Ba2TiS3Se (No. 71), (010) surface, 12.2 Å thick film
functional: optB88-vdW
remark: doubtful: it includes the strain energy of another functional's geometry
surface energy γ: 0.63 J/m^2

Ti4CuSe8 (No. 119), neutral interstitial N atom, pure-element reservoirs, 26-atom supercell
functional: r2SCAN meta-GGA
formation enthalpy: 0.86 eV